Simulation summary

Sr2ZnSbS5 [Cmc21] / r2SCAN meta-GGA / number of electrons in occupied 3d states per Zn atom: 10 / occupied Zn 3d band centre relative to E$_F$: -6.53 eV / number of electrons in occupied 5s states per Sb atom: 1.7 / occupied Sb 5s band centre relative to E$_F$: -9.21 eV / number of electrons in occupied 5p states per Sb atom: 2.4 / number of electrons in occupied 3p states per S atom: 5.0
Ba2LuWO6 [R-3m] / r2SCAN+U / size of the O NMR quadrupolar coupling C$_Q$: 1.12 MHz / position of the highest-frequency peak in the oxygen NQR spectrum: 0.305 MHz